Formula & Symmetry & Case & Functional & Remark & Result & expt. \\
\hline
BaIn2 & Imma & +1.5% biaxial strain in the (001) plane & WC & - & V/N 32.0 Å3/atom & - \\
CsCl-type TiCo & - & applied [001]–[110] shear of +6.75% & HSE06 hybrid DFT & - & calculated band-gap energy 0.00 eV & unstrained TiCo (Pm-3m): band gap 0 eV (a metal, no gap) \\
β-ZrSi & Cmcm & - & vdW-DF2 & without LO-TO splitting & highest optical phonon frequency at Γ 341 cm⁻¹ & - \\
Nb4AsP3 & Pmm2 & -3% biaxial strain in the (001) plane & MS-PBEl & - & V/N 15.7 Å3/atom & - \\
MgZrZn2 & P4/mmm & - & sX-LDA & - & near-Fermi-level density of states (DOS, window half-width ≈ 0.2 eV) 0.427 states/eV per atom; mean carrier speed at the Fermi energy 6.624 10⁵ m/s & - \\
InCu$_3$S$_2$ & C2/m & - & PET-OMat-S (machine-learned potential) & - & formation enthalpy -0.18 eV per atom & - \\
ScCu$_2$YO$_4$ & P$\bar{3}$m1 & - & DFT (PBEsol) & - & shear modulus (VRH average) 38.26 GPa; isotropic Young's modulus in the Voigt–Reuss–Hill (VRH) scheme 104.9 GPa; elastic stiffness coefficient c$_{11}$ 193.8 GPa; elastic stiffness coefficient c$_{12}$ 72.84 GPa; elastic stiffness coefficient c$_{13}$ 102.7 GPa & - \\
In$_2$AlNSb$_2$ & P3m1 & external pressure of 2 GPa & r²SCAN-L & - & V/N 25.3 Å3/atom & - \\
KNbSe$_3$ & R$\bar{3}$ & - & r²SCAN+D3(BJ) & - & V/N 28.0 Å3/atom & - \\
Nb$_3$CrC$_4$ & Pm$\bar{3}$m & +1% biaxial strain parallel to (001) & DFT (PBEsol) & - & near-Fermi-level density of states (DOS, window half-width ≈ 0.2 eV) 0.359 states/eV per atom; near-E$_F$ spin polarization 2.57 %; maximum site-projected spin moment 1.937 μ_B; strain energy per atom 4.880 meV per atom; mean in-plane stress σ$_∥$ (positive = tensile) 7.245 GPa & - \\
ordered Sr$_{0.5}$Ca$_{1.5}$Zn & P4mm & - & PBEsol+U+SOC & - & near-Fermi-level density of states (DOS, window half-width ≈ 0.2 eV) 0.780 states/eV per atom & - \\
LaYV$_2$O$_8$ & I$\bar{4}$ & -1% biaxial strain parallel to (100) & r2SCAN meta-GGA & - & cell parameter along the c axis 11.46 Å; mass density 5.066 g/cm^3; average nearest-neighbor distance ⟨d$_{NN}$⟩ 1.837 Å; shortest O–X distance (X in the first shell) 1.716 Å; maximum first-shell O–neighbour separation r$_{max}$ 1.722 Å; strain perpendicular to the (100) plane 1.067 % & - \\
ordered In$_{0.5}$Al$_{2.5}$N$_2$P & R3 & - & r2SCAN meta-GGA & - & hole effective mass (harmonic mean over directions) 0.776 m_e & - \\
ordered Mg$_{0.75}$Cd$_{0.25}$O & Pmmm & - & RPA@r²SCAN & - & formation enthalpy -2.53 eV per atom & - \\
Co$_3$CuAl$_2$ & P4mm & +3% biaxial strain parallel to (001) & HSE06 hybrid DFT & - & V/N 13.0 Å3/atom & - \\
TiSTe & P-3m1 & - & r²SCAN+rVV10 & without LO-TO splitting & highest optical phonon frequency at Γ 358 cm⁻¹ & - \\